First-principles data

crystal & symmetry & system & functional & result \\
\hline
Nb$_2$MoAl$_9$ & No. 12 & - & HSE06 & density of states within about 0.4 eV of the Fermi level 0.116 states/eV per atom; spin polarisation near the Fermi level 13.25 %; largest spin moment on one atom 0.560 μB \\
Nb$_{14}$MoRh & No. 123 & neutral point defect V$_{Nb}$ (site 2 of 5), 32 atoms/cell & WC & density of states within about 0.4 eV of the Fermi level 1.004 states/eV per atom \\
Sr$_4$PtPd$_5$P$_6$ & No. 71 & neutral point defect Sr$_{i}$, 32 atoms/cell & TM & density of states within about 0.4 eV of the Fermi level 0.349 states/eV per atom \\
TaNb$_3$V$_2$C$_3$ & No. 156 & neutral point defect Vac$_{Nb}$ (site 2 of 3), 36 atoms/cell & r²SCAN & density of states within about 0.4 eV of the Fermi level 0.487 states/eV per atom \\
Nb$_2$VCN$_2$ & No. 156 & neutral point defect N$_{i}$, 48 atoms/cell & HSE06 & density of states within about 0.4 eV of the Fermi level 0.305 states/eV per atom \\
Ti$_4$N & No. 65 & neutral point defect N$_{i}$, 30 atoms/cell & HSE06 & density of states within about 0.4 eV of the Fermi level 0.462 states/eV per atom \\
Ta$_3$MoZn$_8$ & No. 156 & - & HSE06 & density of states within about 0.4 eV of the Fermi level 0.268 states/eV per atom \\
Ag$_5$CuSn$_2$ & No. 42 & - & r²SCAN & density of states within about 0.4 eV of the Fermi level 0.264 states/eV per atom \\